{"compound": "Sr2CuTiO5", "space_group": "No. 99", "method": "r2SCAN+U", "highest magnetic moment on any atom [μ_B]": 0.48, "magnetization [T]": 0.00, "energy advantage of parallel spin alignment over the best alternative arrangement [meV per magnetic atom]": -46}
{"compound": "CaNi3O6", "space_group": "No. 12", "method": "r²SCAN", "highest magnetic moment on any atom [μ_B]": 1.59, "magnetization [T]": 0.00, "energy advantage of parallel spin alignment over the best alternative arrangement [meV per magnetic atom]": -8}
{"compound": "NiPdF4", "space_group": "No. 113", "method": "r2SCAN+U", "highest magnetic moment on any atom [μ_B]": 1.74, "magnetization [T]": 0.00, "energy advantage of parallel spin alignment over the best alternative arrangement [meV per magnetic atom]": -46}
{"compound": "CoRhBe2", "space_group": "No. 225", "method": "GGA-PBEsol", "highest magnetic moment on any atom [μ_B]": 0.50, "magnetization [T]": 0.18, "unsigned degree of spin polarisation at E_F [%]": 53, "energy advantage of parallel spin alignment over the best alternative arrangement [meV per magnetic atom]": 12}
{"compound": "InVF3", "space_group": "No. 186", "method": "r2SCAN+U", "highest magnetic moment on any atom [μ_B]": 2.24, "magnetization [T]": 0.00, "energy advantage of parallel spin alignment over the best alternative arrangement [meV per magnetic atom]": -80}
{"compound": "MgZr2Co2Si3", "space_group": "Cmcm", "method": "r²SCAN", "highest magnetic moment on any atom [μ_B]": 0.93, "magnetization [T]": 0.00, "unsigned degree of spin polarisation at E_F [%]": 0.0, "energy advantage of parallel spin alignment over the best alternative arrangement [meV per magnetic atom]": -17}
{"compound": "MgMnN2", "space_group": "No. 122", "method": "r²SCAN", "highest magnetic moment on any atom [μ_B]": 2.36, "magnetization [T]": 0.00, "unsigned degree of spin polarisation at E_F [%]": 0.0, "energy advantage of parallel spin alignment over the best alternative arrangement [meV per magnetic atom]": -10.1}
{"compound": "Mn5Ni8Ge3", "space_group": "Pm-3m", "method": "r2SCAN+rVV10", "remark": "the magnetic order is undecided", "highest magnetic moment on any atom [μ_B]": 3.82, "magnetization [T]": 1.40, "unsigned degree of spin polarisation at E_F [%]": 44, "energy advantage of parallel spin alignment over the best alternative arrangement [meV per magnetic atom]": 2}
{"compound": "Sc4Hf3Os9", "space_group": "Pm-3m", "method": "r²SCAN", "highest magnetic moment on any atom [μ_B]": 0.62, "magnetization [T]": 0.00, "unsigned degree of spin polarisation at E_F [%]": 0.0, "energy advantage of parallel spin alignment over the best alternative arrangement [meV per magnetic atom]": -27}
{"compound": "MnFe2Se4", "space_group": "No. 82", "method": "r²SCAN", "highest magnetic moment on any atom [μ_B]": 4.24, "magnetization [T]": 0.34, "energy advantage of parallel spin alignment over the best alternative arrangement [meV per magnetic atom]": -390.6}
{"compound": "Y13Ni6", "space_group": "Im-3", "method": "r²SCAN", "highest magnetic moment on any atom [μ_B]": 0.73, "magnetization [T]": 0.05, "unsigned degree of spin polarisation at E_F [%]": 43, "energy advantage of parallel spin alignment over the best alternative arrangement [meV per magnetic atom]": 29}
{"compound": "NaLaNiMoO6", "space_group": "R3", "method": "r2SCAN+U", "highest magnetic moment on any atom [μ_B]": 1.69, "magnetization [T]": 0.00, "energy advantage of parallel spin alignment over the best alternative arrangement [meV per magnetic atom]": -15}